First-principles data

compound; system; functional; remark; e²qQ/h of ²⁷Al [MHz]; asymmetry parameter η; local spin population from Voronoi analysis [electrons]; s contribution to the site's PAW-sphere spin magnetisation [electrons]; integrated p spin density inside the atomic PAW sphere [electrons]; d-orbital spin population in the atom's PAW sphere [electrons]
AlN; titanium-lithium pair (Ti_{Al}–Li_{Al}), charge +1, spin 1, about C1 symmetry, nucleus: Al with 4 N at 1.87 to 1.89 Å, 1.89 Å from the atom with the most spin; DFT-HSE06; the ground state is unsure; 4.02; 0.76; -0.001; -0.003; -0.004; 0.005